{"compound": "diamond cubic Si", "space_group": "Fd-3m", "system": "Mo on Si's site, charge 0, spin 1, about Td symmetry, nucleus: Si with 4 Si at 2.35 to 2.36 Å, 3.89 Å from the atom with the most spin, mean of 12 alike", "method": "HSE06", "remark": "the isotropic part lacks core polarization", "isotropic ²⁹Si hyperfine coupling a [MHz]": -13.9, "axial ²⁹Si hyperfine coupling b (A∥ = a + 2b) [MHz]": -0.94}
{"compound": "4H-SiC", "space_group": "P63mc", "system": "F at an interstitial site adjacent to F at an interstitial site (F_i–F_i), 4H polytype, charge -1, spin 1/2, about Cs symmetry, nucleus: Si with 4 C at 1.89 Å, 3.04 Å from the atom with the most spin", "method": "r2SCAN on HSE06 geometries", "remark": "this charge is never the stable one; the isotropic part lacks core polarization", "isotropic ²⁹Si hyperfine coupling a [MHz]": -14.8, "axial ²⁹Si hyperfine coupling b (A∥ = a + 2b) [MHz]": -0.76}